Computed values

## La_Mo in free-standing monolayer 2H-MoS2
rev-vdW-DF2 results
remark: a lower bound, as the guest's own compounds aren't counted; not checked against measurements
formation energy when neutral (Mo-rich, with La from double-hcp La): 2.56 eV
formation energy when neutral (S-rich, with La from double-hcp La): -0.11 eV

## C_Se adjacent to V_Se in the same Se plane, free-standing 2H-WSe2 single layer
HSE06 results
remark: not checked against measurements
formation energy when neutral (from graphite and solid Se): 6.26 eV